First-principles data

With RPBE//rev-vdW-DF2, we obtain for the reaction Ti(CH3)2Cp2* + H* → Ti(CH3)Cp2* + CH4* on Al-terminated Al3Ti(110) an activation barrier with respect to the separately adsorbed reactants of 1.27 eV. Calculations on the reaction Hf(NEtMe)4 → HfC12H32N4(H)* (in which the surface's O-H bond parts, with what it took from the surface in brackets; Hf(NEtMe)4 = tetrakis(ethylmethylamido)hafnium) at a full inhibitor layer of (dimethylamino)trimethylsilane (bound by SiMe3(NMe2) + H* → SiC3H9* + C2H7N; 2.5 per nm²) on amorphous HfO2 with 6.7 OH per nm² (1.19 nm² cell, gas at 10 Pa) with transition-state theory on optB88-vdW//r²SCAN+rVV10 (remark: not checked against measurements; a product has no bond to the surface, and might desorb; an unconfirmed saddle; one patch of a glass that a learned potential made; the product can fall back, so it assumes a further step that takes 1 s; with estimated vibrations) yield a log10 of the site-normalised net rate (s⁻¹) at 150 °C, parallel reactions not considered of -9.1, a log10 of the site-normalised net rate (s⁻¹) at 250 °C, parallel reactions not considered of -11.3 and a log10 of the site-normalised net rate (s⁻¹) at 350 °C, parallel reactions not considered of -12.7.